DFT results

DFT-r2SCAN gives a (010) film of AgCo2NiF8 (about 10 Å thick (on the ordered crystal's own axes), with Br for the outermost F) a density of states within about 0.2 eV of the Fermi level of 0.333 states/eV per atom, a spin polarisation near the Fermi level of -72.85 % and a largest spin moment on one atom of 2.913 μB.
DFT-PBEsol predicts that the neutral V$_{Hg}$ defect (site 2 of 3) in ordered Cd$_{0.5}$Hg$_{0.5}$Te in Pm (supercell of 24 atoms) has a calculated widest gap near the Fermi level of 0.213 eV and a calculated gap between filled and empty levels of 0.000 eV.
r2SCAN+D3(BJ) predicts that Ag$_{2}$CuAl$_{4}$(110) in Imm2 (11.3 Å thin film) has a density of states within about 0.2 eV of the Fermi level of 0.299 states/eV per atom.
DFT-PBEsol gives the neutral V$_{Si}$ defect (site 1 of 3) in La$_{2}$RhNi$_{3}$Si$_{4}$ in P$\bar{4}$m2 (30-atom host supercell, chemical potentials taken from the elemental phases) a defect formation energy of 2.55 eV.